Simulation summary

Q: What does RPBE//r2SCAN+rVV10 give for the reaction HCl(g) → Cl(surface) + 1/2 H2(g) on clean Ir(111) surface after uptake of 7.9 Cl atoms/nm² (cell area 0.76 nm²) (remark: r2SCAN+rVV10 missed its lab check)?
A: The mean energy change of the reaction on going from zero to this coverage is -0.16 eV.

Q: What does HSE06//r2SCAN+rVV10 give for the reaction OH(surface) + HCl(g) → Cl(surface) + H2O(g) on OH-covered m-HfO₂(1̄11) with 2.3 nm⁻² on-top and 2.3 nm⁻² bridge-bonded OH, after one-for-one Cl-for-OH exchange of 1.5 OH nm⁻² (cell area 1.31 nm²) (remark: not checked against measurements)?
A: The mean energy change of the reaction on going from zero to this coverage is -0.48 eV and the mean reaction energy between 0.8 nm⁻² and this coverage is -0.55 eV.

Task: estimate the r2SCAN+rVV10 result for the reaction 1/2 O2(g) → O(surface) on clean Pt(111) surface after uptake of 1.2 O atoms/nm² (cell area 0.80 nm²) (remark: this method missed its lab check; r2SCAN+rVV10's magnetism here may be an artefact).
Answer: mean energy change of the reaction on going from zero to this coverage -1.34 eV

Q: What does RPBE//r2SCAN+rVV10 give for the reaction HCl(g) → Cl(surface) + 1/2 H2(g) on initially bare Ag(100), after adsorbing 0.8 Cl per nm² (1.33 nm² cell) (remark: r2SCAN+rVV10 missed its lab check)?
A: The mean energy change of the reaction on going from zero to this coverage is -0.46 eV.

Q: What does r2SCAN+rVV10 give for the reaction H2S(g) → S(surface) + H2(g) on clean Cu(111) surface after uptake of 1.5 S atoms/nm² (cell area 0.66 nm²) (remark: this method missed its lab check)?
A: The mean energy change of the reaction on going from zero to this coverage is -1.47 eV.

Q: What does RPBE//r2SCAN+rVV10 give for the reaction O(surface) + F2(g) → 2 F(surface) + 1/2 O2(g) on siloxane-bridged (0001) surface of α-quartz SiO₂, initially bare, after substitution of 2 F for each of 1.4 O atoms per nm² (cell area 1.44 nm²) (remark: not checked against measurements)?
A: The mean energy change of the reaction on going from zero to this coverage is -4.75 eV.

Task: estimate the rev-vdW-DF2//r2SCAN+rVV10 result for the reaction O(g) → O(surface) on initially clean RuAl(110) after adsorption of 4.0 O atoms per nm² (cell area 1.00 nm²) (remark: r2SCAN+rVV10 missed its lab check; r2SCAN+rVV10's magnetism here may be an artefact; this coverage is unstable against its neighbours, or a lower structure was missed).
Answer: mean energy change of the reaction on going from zero to this coverage -6.24 eV

Task: estimate the HSE06//r2SCAN+rVV10 result for the reaction 1/2 O2(g) → O(surface) on Cl-passivated Si₀.₅Ge₀.₅(100)-2×1 (1 Cl/dimer atom) at an added O coverage of 13.1 atoms nm⁻² (cell area 1.23 nm²) (remark: r2SCAN+rVV10 missed its lab check on metals; a rebuilt layer, which a real surface needn't reach; one random arrangement of the alloy).
Answer: mean energy change of the reaction on going from zero to this coverage -3.68 eV and mean reaction energy between 6.5 nm⁻² and this coverage -3.70 eV